Calculated properties

When ordered TaGe₀.₅Si₁.₅ [Amm2, #38] is calculated with SevenNet-0 (machine-learned potential), the VRH shear modulus G is 33.03 GPa and the VRH-averaged elastic modulus E is 92.85 GPa.